Computed values

DFT (r2SCAN) gives SrLaCuO4 [Cmmm] a longest distance from La to its first shell of neighbours of 2.747 Å.
DFT (PBEsol) predicts that monoclinic LaScSi2O7 [C2] (at 12 gigapascals) has a longest distance from La to its first shell of neighbours of 2.496 Å and a change in volume of -9.001 %.
DFT (PBEsol) predicts that orthorhombic La2Co3 [Cmce] ((001)-plane biaxial strain: -2%) has a longest distance from La to its first shell of neighbours of 3.573 Å and a strain normal to the (001) plane of 3.194 %.
DFT (r2SCAN) gives monoclinic Ba2LaNbO6 [C2/m] ((010)-plane biaxial strain: -0.75%) a longest distance from La to its first shell of neighbours of 2.382 Å and a strain normal to the (010) plane of 0.667 %.
DFT (PBEsol) predicts that orthorhombic NaLaZr2O6 [Imm2] ((001)-plane biaxial strain: +2.4%) has a longest distance from La to its first shell of neighbours of 2.454 Å and a strain normal to the (001) plane of -1.823 %.
DFT (PBEsol) gives orthorhombic ordered LaNiGa1.5Al0.5 [Amm2] ((010)-plane biaxial strain: -3%) a longest distance from La to its first shell of neighbours of 3.272 Å and a strain normal to the (010) plane of 1.796 %.
DFT (PBEsol) gives SrLa2SnO6 [P21/c] (at 1.5 GPa) a longest distance from La to its first shell of neighbours of 2.569 Å and a change in volume of -1.610 %.
DFT (PBEsol) gives FeB-type LaSi [Pnma] (at 1 GPa) a longest distance from La to its first shell of neighbours of 3.247 Å and a change in volume of -1.327 %.
DFT (r2SCAN) predicts that orthorhombic La2WO6 [P2_12_12_1] has a longest distance from La to its first shell of neighbours of 2.686 Å.